First-principles data

- Ga$_{3}$Mg [P6$_{3}$/mmc], Al replacing Mg, 1-in-6 replacement: AM05 (remark: doubtful) electronic DOS in a window of about ±0.4 eV centered on the Fermi energy 0.433 states/eV per atom
- ordered AlSb$_{0.25}$As$_{0.75}$ [P$\bar{4}$2m], Si replacing Al, 6.25% Si doping, +1.5% biaxial strain in the (001) plane: PBEsol a 5.891 Å, unit-cell edge length c 5.666 Å, average distance from the dopant site to its 4 nearest neighbors 2.470 Å, volume change per atom -0.590 %
- Co$_{2}$C (dicobalt carbide) [Pnnm], (100)-oriented surface, 8.6 Å thick film: LDA (remark: doubtful: it includes the strain energy of another functional's geometry) E$_{surf}$ 3.0 J m-2
- LiCl (lithium chloride), (110) slab, thickness ≈ 7 Å: PBEsol EA 1.6 eV
- KNa4Ba [P-6m2], neutral Ba vacancy, 36-atom cell, from the pure elements: PET-OMAD-S (machine-learned potential) defect formation energy 0.5 eV
- Ge$_{2}$InSbTe$_{5}$ [P3m1], As replacing Te (site 3 of 5), 1-in-20 replacement: PET-MAD-S 1.6 (machine-learned potential) (remark: doubtful: it includes the strain energy of another functional's geometry) ΔE$_{sub}$ 0.7 eV
- Al$_{2}$NbRu [I$\bar{4}$m2]: PBEsol wavenumber of the lowest-lying optical phonon at the Brillouin zone centre (negative if imaginary) 140.4 cm-1
- PbCl2-type ytterbium dihydride (110) surface, 8.9 Å thick film: r2SCAN (remark: doubtful: it includes the strain energy of another functional's geometry) E$_{surf}$ 1.0 J m-2
- Pd [Fm-3m]: PBEsol incompressibility 205 GPa; vs expt.: bulk modulus 193.1 GPa (fcc, 298 K, derived from single-crystal elastic constants)
- rock-salt lutetium bismuthide (001) surface, 15.3 Å thick film: PBEsol E$_{vac}$ − E$_{F}$ 4.1 eV
- CdO$_{4}$SiZn [I2$_{1}$2$_{1}$2$_{1}$], F replacing O (site 2 of 2), 1-in-16 replacement: PBEsol+D3(BJ) (remark: doubtful: it includes the strain energy of another functional's geometry) ΔE$_{sub}$ 0.9 eV
- Al$_{12}$NbTa$_{2}$Ti [Pmmm], neutral vacancy on the Al sublattice (site 5 of 6), periodic cell with 32 atoms: SCAN electronic DOS in a window of about ±0.4 eV centered on the Fermi energy 0.364 states/eV per atom
- stishovite (SiO2) [P42/mnm], (001) surface, 4.0 Å film: PBEsol E$_{surf}$ 3.2 J m-2; vs expt.: SiO2 (amorphous): mean surface energy 0.259 J/m² (296 K, surface in air, HF solution calorimetry)
- ordered In$_{0.25}$Ga$_{0.5}$Al$_{0.25}$Sb (11$\bar{2}$0) surface [R3m], 4.4 Å thick film: PBEsol IP 4.9 eV
- AsO$_{5}$Ta [P4/nmm], neutral Ta self-interstitial, 28 atoms per supercell, pure elements as reference: PBE (remark: doubtful) defect formation energy -0.4 eV
- CsKSe (110) surface [F$\bar{4}$3m], 14.2 Å thick film: PBEsol E$_{surf}$ 0.2 J m-2